Calculated properties

MgSnP2O8 (C2/m), -1.5% biaxial strain in the (100) plane, other dimensions held by r2SCAN meta-GGA → E$_{strained}$ − E$_{unstrained}$ 4.477 meV/atom, average in-plane stress (tensile positive) -4.371 GPa